Within DLPNO-CCSD(T)/CBS//B3LYP-D4 plus ωB97M-V/SMD solvation, the aqueous cleavage of the Si-C bond of Si(OSiH3)3-CH3 (a cluster model of a low-k organosilicate) by OH⁻ (3 further explicit waters, etchant at 1 mol/L, associative path) (remark: this method missed its lab check; the change with temperature is unreliable; B3LYP-D4 and ωB97M-V disagree, so the saddle may be misplaced) is found to have a log10(k_Eyring/s⁻¹) per bond at 80 °C with 1 mol/L etchant of -9.4.

aqueous Si-N bond scission in Si(NHSiH₃)₂F-NHSiH₃ (a cluster representing silicon nitride) by HF in the presence of H₃O⁺ (microsolvated by 3 additional H2O, c(preassociated etchant) = 1 mol/L, associative path) was studied in r2SCAN-D4/SMD//B3LYP-D4 (remark: this method missed its lab check; the change with temperature is unreliable; ωB97M-V's Si-N barriers are far below those from measured etch rates), where its log10 of the per-bond transition state theory rate in s⁻¹ at 80 °C with 1 M preformed etchant complex equals 6.5.

Within PBE0-D3(BJ)/SMD//B3LYP-D4, the aqueous oxidation of the Si-H bond of Si(SiH3)3-H (a cluster model of silicon) by HOCl (3 further explicit waters, etchant at 1 mol/L, one-step oxidation) (remark: this method missed its lab check; the change with temperature is unreliable; B3LYP-D4 and ωB97M-V disagree, so the saddle may be misplaced) is found to have a log10(k_Eyring/s⁻¹) per bond at 80 °C with 1 mol/L etchant of -4.8.

Within LC-ωPBE-D3(BJ)/SMD//B3LYP-D4, the aqueous cleavage of the Ga-O bond of [Ga(H2O)5-OH2]³⁺ by water (+3 explicit H2O, pure H2O, H2O exchange) (remark: this method missed its lab check; the change with temperature is unreliable; continuum solvation is poor at so high a charge; ωB97M-V's barriers on metals are below measured ones) is found to have a log10(k_Eyring/s⁻¹) per bond at 80 °C in pure water of 5.7 and a log10(k_Eyring/s⁻¹) per bond at 160 °C in pure water of 7.0.